First-principles data

Within HSE06, an O vacancy with added H near the interface of amorphous SiO2 on amorphous InGaZnO4 (model 2) (5.7 Å into the amorphous SiO2 from interface 2) (remark: one site in one model; the passivant doesn't stay bonded at the defect; its depth differs with its charge; not checked against measurements) is found to have a reaction energy of passivation with H2 as the atomic reservoir, E_F at midgap of amorphous InGaZnO4 (negative if exothermic) of -1.30 eV. Within r2SCAN, Mg_Zn + H near the interface of amorphous Al2O3 on amorphous InGaZn4O7 (2.4 Å deep in a-InGaZn4O7, measured from interface 1) (remark: one site in one model; not checked against measurements) is found to have a reaction energy of passivation with H2 as the atomic reservoir, E_F at midgap of amorphous InGaZn4O7 (negative if exothermic) of -1.35 eV.